Computed values

When Sc on Hf's site next to Sc on Hf's site in HfZrO4 in Pc (polar orthorhombic phase, Hf and Zr in alternate (001) planes, charge 0, atom: Sc with 7 O at 2.10 to 2.37 Å, part of the defect) is calculated with r2SCAN meta-GGA, the Bader charge of Sc (ground state) is 2.11 e.